Simulation summary

## tetragonal TaMo (100) (P4/nmm), 9.6 Å thick film
LDA results
work function: 3.53 eV

## Mg2NbPd3 (P4/mmm), (110) surface, 4.1 Å film
r2SCAN+D3(BJ)-ATM results
work function: 4.09 eV

## FeCoNi, (001) film, about 11 Å thick (on the ordered crystal's own axes), with Cu for the outermost Fe
PBEsol results
work function: 4.50 eV

## Mg2LaSnGe (I4mm), (100) surface, 8.8 Å film
LDA results
work function: 3.82 eV

## Au3Cu7 (C2/m), (100) surface, 19.9 Å film
HSEsol results
work function: 4.57 eV

## orthorhombic NbMoSe$_3$Te (Pmn2$_1$), 2D sheet, 3L
MS-PBEl results
remark: doubtful
work function: 5.45 eV

## cubic ScNi (110) (Pm$\bar{3}$m), 8.8 Å thick film
PBEsol results
work function: 3.51 eV

## tetragonal Ti$_4$Ru$_5$Ga (110) (P4/mmm), 6.5 Å thick film
HSE12s results
work function: 4.55 eV

## trigonal RuI$_3$ (P$\bar{3}$1m), 2D sheet, 1L nanosheet
r2SCAN results
work function: 5.31 eV

## tetragonal Hf$_3$Mn$_2$Ir (101) (P4/mmm), 12.0 Å thick film
r2SCAN results
work function: 3.51 eV

## trigonal Zr$_2$TaC$_2$N (11$\bar{2}$0) (P3m1), 6.5 Å thick film
PBEsol results
work function: 3.49 eV

## Ni5Al3 (Pbam), (100) surface, 9.9 Å film
HSE06 results
work function: 4.39 eV

## tetragonal Pd$_4$In$_3$Al (110) (P4/mmm), 6.6 Å thick film
PBEsol results
work function: 4.61 eV

## ScZr4Cu (P4/mmm), (110) surface, 8.9 Å film
HSE06 results
work function: 3.45 eV

## Mn$_2$Pt$_5$Zn, film with its surfaces parallel to the (100) planes, around 8 Å thick, {110} surface in the parent cubic setting
HSE06 results
work function: 4.54 eV

## orthorhombic Sr$_2$Cu (010) (Pnma), 6.4 Å thick film
HSE06 results
work function: 2.76 eV